First-principles data

| Formula | Space group | Functional | Result |
|---|---|---|---|
| CaSbF5 | No. 57 | DFT (r2SCAN) | mean Ca Bader volume 11.7 Å^3; mean Sb Bader volume 17.2 Å^3; mean F Bader volume 13.5 Å^3 |
| Au3Cd5 | I4/mcm | DFT (r2SCAN) | mean Au Bader volume 22.9 Å^3; mean Cd Bader volume 17.9 Å^3 |
| Ru4Al3B2 | No. 123 | DFT (r2SCAN) | mean Ru Bader volume 18.1 Å^3; mean Al Bader volume 5.6 Å^3; mean B Bader volume 7.9 Å^3 |
| ScPtZnAl | No. 216 | DFT (r2SCAN) | mean Sc Bader volume 10.1 Å^3; mean Pt Bader volume 28.1 Å^3; mean Zn Bader volume 16.3 Å^3; mean Al Bader volume 9.2 Å^3 |
| CaSc2Te4 | No. 10 | r2SCAN+rVV10 | mean Ca Bader volume 14.5 Å^3; mean Sc Bader volume 11.8 Å^3; mean Te Bader volume 44.9 Å^3 |
| SrPd5Sb3 | No. 63 | DFT (r2SCAN) | mean Sr Bader volume 21.3 Å^3; mean Pd Bader volume 19.8 Å^3; mean Sb Bader volume 23.6 Å^3 |
| YbAgSb | No. 62 | DFT (r2SCAN) | mean Yb Bader volume 17.9 Å^3; mean Ag Bader volume 22.2 Å^3; mean Sb Bader volume 32.9 Å^3 |
| La3Ga2Ge3 | No. 63 | DFT (r2SCAN) | mean La Bader volume 23.6 Å^3; mean Ga Bader volume 22.7 Å^3; mean Ge Bader volume 25.6 Å^3 |
| InRuO4 | No. 14 | DFT (r2SCAN) | mean In Bader volume 11.6 Å^3; mean Ru Bader volume 9.9 Å^3; mean O Bader volume 12.2 Å^3 |
| BaTiS3 | No. 36 | DFT (r2SCAN) | mean Ba Bader volume 26.7 Å^3; mean Ti Bader volume 8.7 Å^3; mean S Bader volume 27.2 Å^3 |
| La2GeSb | No. 63 | r2SCAN+rVV10 | mean La Bader volume 25.0 Å^3; mean Ge Bader volume 32.1 Å^3; mean Sb Bader volume 42.5 Å^3 |
| Hf4VN4 | No. 87 | DFT (r2SCAN) | mean Hf Bader volume 12.5 Å^3; mean V Bader volume 13.8 Å^3; mean N Bader volume 11.7 Å^3 |